Task: estimate the r²SCAN result for an isolated sheet of HfS2Te2Zr.
Answer: work function 5.04 eV

Task: estimate the r²SCAN+rVV10 result for the (110) surface plane of Ca3CuN2O (P4/mmm) (12.3 Å film).
Answer: density of states within about 0.2 eV of the Fermi level 0.591 states/eV per atom

Task: estimate the HSE result for the (010) surface plane of GeNbPt (Pnma) (7.9 Å film) (remark: doubtful: it includes the strain energy of another functional's geometry).
Answer: surface energy 2.12 J/m2

Task: estimate the r²SCAN+rVV10 result for Co6Zn2CdSi3 (Cmmm).
Answer: density of states within about 0.4 eV of the Fermi level 0.502 states/eV per atom and energy of mixing from Co2ZnSi and Co2CdSi in the P4/mmm structure 20.71 meV/atom

Q: What does r²SCAN give for a neutral Mg vacancy (site 4 of 4) in Sr2Mg5In3 (P-4m2) (30-atom cell, from the pure elements)?
A: The formation energy is 0.58 eV.

Task: estimate the MVS result for a (100) film of LaZnGa3 (about 9 Å thick).
Answer: work function 4.22 eV

Q: What does GGA-PBEsol give for the (001) surface of YRuSn2 (Cmcm) (11.0 Å film)?
A: The density of states within about 0.2 eV of the Fermi level is 0.627 states/eV per atom.

Task: estimate the r²SCAN result for S replacing Cl in Br5ClRb2Zr (I4mm) (1 in 4).
Answer: lattice constant a 7.610 Å, lattice constant c 10.56 Å, mean distance from the doped site to its nearest neighbour 2.447 Å and change in volume per atom 0.068 %

Task: estimate the SevenNet-0 (machine-learned potential) result for Al3Ni4Zn (P4/mmm).
Answer: bulk modulus 157 GPa

Q: What does DFT-LDA give for ordered GaP0.5Sb0.5 (C2/m) (remark: doubtful: it includes the strain energy of another functional's geometry)?
A: The formation energy is -0.03 eV/atom.

Task: estimate the HISS result for the (11-20) surface plane of BaGe2Mg2Zn2 (R-3m) (11.2 Å film).
Answer: computed band gap 0.00 eV

Task: estimate the GGA-PBEsol result for V substituting for Ag in alpha-AgGaO2 (R-3m) (1 in 7).
Answer: substitution energy 0.30 eV

Q: What does r²SCAN give for the (10-10) surface plane of Ga2Mg6Pt (P-62m) (13.4 Å film)?
A: The surface energy is 0.87 J/m2.

Task: estimate the r²SCAN result for Hg7Se2Te5 (Cm).
Answer: lattice constant a 7.924 Å, lattice constant b 4.575 Å and lattice constant c 26.22 Å

Task: estimate the GGA-PBEsol result for C6Hf5Sc (C2/m).
Answer: elastic Debye temperature 550.2 K

Q: What does r²SCAN give for Sb replacing Se in CSeY2 (P6_3/mmc) (1 in 8)?
A: The lattice constant a is 3.769 Å, the lattice constant c is 13.40 Å, the mean distance from the doped site to its 6 nearest neighbours is 3.021 Å and the change in volume per atom is 1.311 %.

Q: What does AM05 give for Mo replacing Bi (site 2 of 2) in BiO4Ta (P-1) (1 in 4)?
A: The net spin moment of the cell is 3 μB and the largest spin moment on one atom is 2.389 μB.

Task: estimate the HSE result for the (110) surface plane of CaScSe2 (P4/mmm) (8.4 Å film).
Answer: work function 2.39 eV

Q: What does HSE06+D3 give for a sheet of Sn2Ge2S3Se5 (Pm) (3 layers)?
A: The computed smallest direct gap is 1.071 eV.

Q: What does GAM give for the (110) surface plane of B2Pt5 (C2/c) (9.0 Å film)?
A: The density of states within about 0.2 eV of the Fermi level is 0.387 states/eV per atom.

Task: estimate the DFT-LDA result for Ge2PdY3Zn3 (P31m).
Answer: density of states within about 0.4 eV of the Fermi level 0.409 states/eV per atom

Task: estimate the GGA-PBEsol result for the (100) surface plane of ordered ZnS0.8Te0.2 (I-4) (13.0 Å film).
Answer: electron affinity 4.09 eV

Task: estimate the HSE06+D3 result for an isolated sheet of CdI2-type S2Si (2 layers).
Answer: electron affinity 4.74 eV

Q: What does vdW-DF3-opt1 give for AsP3Te6 (Cm)?
A: The formation energy is 0.11 eV/atom.

Q: What does r²SCAN give for Si replacing Ga (site 2 of 2) in ordered In0.5Ga0.5P (P1) (1 in 8)?
A: The substitution energy is 1.66 eV.

Q: What does GGA-PBEsol give for Ni replacing Cu in As2AuBa2Cu (P-6m2) (1 in 4)?
A: The density of states within about 0.4 eV of the Fermi level is 0.254 states/eV per atom.

Q: What does r²SCAN give for Si replacing B (next to 4 N) in AsB5N4 (Imm2) (1 in 25)?
A: The lattice constant a is 2.746 Å, the lattice constant b is 14.04 Å, the lattice constant c is 3.834 Å, the mean distance from the doped site to its 4 nearest neighbours is 1.751 Å and the change in volume per atom is 2.157 %.

Q: What does MS-B86bl give for the (100) surface plane of Mo4TaW3 (Immm) (7.9 Å film)?
A: The work function is 4.02 eV.

Task: estimate the EAM (force field) result for the (010) surface plane of Cu2FePt3 (Cmmm) (5.8 Å film).
Answer: surface energy 2.61 J/m2

Task: estimate the HISS result for a (11-20) slab of AgCuSr (about 11 Å thick).
Answer: computed band gap 0.00 eV

Q: What does HSE give for the (100) surface plane of Ag3PTe4 (Pmn2_1) (8.7 Å film)?
A: The mean distance to the nearest neighbour is 2.611 Å, the distance between the film's outermost nuclei is 8.014 Å and the shortest distance between two atoms is 2.498 Å.

Q: What does MS0 give for Cl3K2Tl (Immm)?
A: The volume is 32.2 Å³/atom.